First-principles data

Calculations on substitutional Al on Si sites at the (113) twin boundary of C54-TiSi₂ (substituting on the most open Si site, one solute atom per 0.72 nm², with a the shortest axis and c the longest) with r2SCAN meta-GGA (remark: not checked against measurements) yield a segregation energy from a substitutional site in bulk TiSi2 (negative if bound) of -0.69 eV.